{"compound": "amorphous Se67Te18Ge15", "method": "r2SCAN+rVV10", "remark": "a learned potential made the glass", "mean Born effective charge (BEC) on germanium atoms [e]": 2.47, "mean Born effective charge (BEC) on selenium atoms [e]": -0.76, "mean Born effective charge (BEC) on tellurium atoms [e]": 0.78}
{"compound": "amorphous Se70As19Ge11", "method": "r2SCAN+rVV10", "remark": "a learned potential made the glass", "mean Born effective charge (BEC) on arsenic atoms [e]": 1.66, "mean Born effective charge (BEC) on germanium atoms [e]": 2.43, "mean Born effective charge (BEC) on selenium atoms [e]": -0.83}
{"compound": "amorphous Te65Si35", "method": "r2SCAN+rVV10", "remark": "a learned potential made the glass", "mean Born effective charge (BEC) on silicon atoms [e]": 1.64, "mean Born effective charge (BEC) on tellurium atoms [e]": -0.88}
{"compound": "amorphous S82Ge18", "method": "r2SCAN+rVV10", "remark": "a learned potential made the glass", "mean Born effective charge (BEC) on germanium atoms [e]": 2.42, "mean Born effective charge (BEC) on sulfur atoms [e]": -0.53}
{"compound": "amorphous Ge44Se34Si22", "method": "r2SCAN+rVV10", "remark": "a learned potential made the glass", "mean Born effective charge (BEC) on germanium atoms [e]": 0.86, "mean Born effective charge (BEC) on selenium atoms [e]": -1.94, "mean Born effective charge (BEC) on silicon atoms [e]": 1.16}
{"compound": "amorphous Ge10Se90", "method": "r2SCAN+rVV10", "remark": "a learned potential made the glass", "mean Born effective charge (BEC) on germanium atoms [e]": 2.33, "mean Born effective charge (BEC) on selenium atoms [e]": -0.26}
{"compound": "amorphous Te40Se34As26", "method": "r2SCAN+rVV10", "remark": "a learned potential made the glass", "mean Born effective charge (BEC) on arsenic atoms [e]": 1.75, "mean Born effective charge (BEC) on selenium atoms [e]": -1.43, "mean Born effective charge (BEC) on tellurium atoms [e]": 0.07}
{"compound": "amorphous Zn0.69In0.31O1.155", "method": "r2SCAN+rVV10", "remark": "a learned potential made the glass", "mean Born effective charge (BEC) on indium atoms [e]": 3.16, "mean Born effective charge (BEC) on oxygen atoms [e]": -2.11, "mean Born effective charge (BEC) on zinc atoms [e]": 2.11}
{"compound": "amorphous SiO2-P2O5-K2O (molar ratio 66.7:20:13.3)", "method": "r2SCAN+rVV10", "remark": "a learned potential made the glass", "mean Born effective charge (BEC) on potassium atoms [e]": 1.21, "mean Born effective charge (BEC) on oxygen atoms [e]": -1.54, "mean Born effective charge (BEC) on phosphorus atoms [e]": 3.30, "mean Born effective charge (BEC) on silicon atoms [e]": 3.25}
{"compound": "amorphous ZnO-Al2O3-In2O3-SnO2 (molar ratio 45.4:22:19.9:12.8)", "method": "r2SCAN+rVV10", "remark": "a learned potential made the glass", "mean Born effective charge (BEC) on aluminum atoms [e]": 2.76, "mean Born effective charge (BEC) on indium atoms [e]": 3.18, "mean Born effective charge (BEC) on oxygen atoms [e]": -1.99, "mean Born effective charge (BEC) on tin atoms [e]": 3.84, "mean Born effective charge (BEC) on zinc atoms [e]": 2.09}
{"compound": "amorphous S67Ge25Se8", "method": "r2SCAN+rVV10", "remark": "a learned potential made the glass", "mean Born effective charge (BEC) on germanium atoms [e]": 2.39, "mean Born effective charge (BEC) on sulfur atoms [e]": -0.83, "mean Born effective charge (BEC) on selenium atoms [e]": -0.55}
{"compound": "amorphous Hf0.64Al0.36O1.3N0.35", "method": "r2SCAN+rVV10", "remark": "a learned potential made the glass", "mean Born effective charge (BEC) on aluminum atoms [e]": 2.96, "mean Born effective charge (BEC) on hafnium atoms [e]": 4.75, "mean Born effective charge (BEC) on nitrogen atoms [e]": -2.91, "mean Born effective charge (BEC) on oxygen atoms [e]": -2.39}